* rhombohedral Bi2Se3 (space group R-3m), Re on Bi's site: hybrid DFT (HSE06) (remark: this charge state isn't settled) distance from the Re atom to its nearest neighbour, Se (charge +1) 2.55 Å, displacement of the Re atom from the lattice site (charge +1) 0.28 Å